DFT results

Q: What does harmonic transition-state theory on r2SCAN+rVV10//rev-vdW-DF2 give for the reaction HI* → H* + I* on Ru(0001) precovered with 0.6 cymene per nm² (1.59 nm² cell, cymene: p-cymene) (remark: the same calculation in rev-vdW-DF2 missed its lab check on clean surfaces' barriers; the path may rise further; any barrier to entering the layer is left out; only an estimate, as no saddle converged)?
A: The log10 of the reaction probability per collision from the gas (300 °C, if the layer doesn't block it) is 0.0.

Task: estimate the harmonic transition-state theory on optB88-vdW//rev-vdW-DF2 result for Ni(CO)4* → Ni(CO)3* + CO* on NiSi2(111) with Si termination and a N(CH3)2 precoverage of 2.6 per nm² (slab cell with a surface area of 1.15 nm²) (remark: the same calculation in rev-vdW-DF2 missed its lab check on clean surfaces' barriers; may be too fast, as any rise to the separated fragments isn't counted).
Answer: log10 of the reaction probability per collision from the gas (300 °C, if the layer doesn't block it) -8.1